Simulation summary

MACE-MPA-0 (machine-learned potential) gives β-Sn3N4 in P63/m (started as P63) an enthalpy of formation of 0.24 eV per atom. MACE-MPA-0 (machine-learned potential) predicts that Co1 Nb4 P1 in P4/mcc, #124 has an enthalpy of formation of -0.47 eV per atom. PBEsol predicts that Li2 O6 Pb1 W1 in P4/m, #83 has an enthalpy of formation of -1.68 eV per atom. PBE+D3(BJ) predicts that ordered Zr₀.₅Ti₀.₅SnTe₄ in P2/m, #10 has an enthalpy of formation of -0.41 eV per atom. LAK gives ordered Ga₀.₅Al₁.₅O₃ in R3, #146 (remark: doubtful: it includes the strain energy of another functional's geometry) an enthalpy of formation of -3.04 eV per atom. optB88-vdW gives In3AsSb2 in I-4m2 (remark: doubtful: it includes the strain energy of another functional's geometry) an enthalpy of formation of -0.11 eV per atom. PBE+D3(BJ) gives Mo2 Re1 S8 V1 in Pmm2, #25 an enthalpy of formation of -0.87 eV per atom. MACE-MPA-0 (machine-learned potential) predicts that Au7 Ge1 Si1 in P3m1, #156 has an enthalpy of formation of 0.09 eV per atom.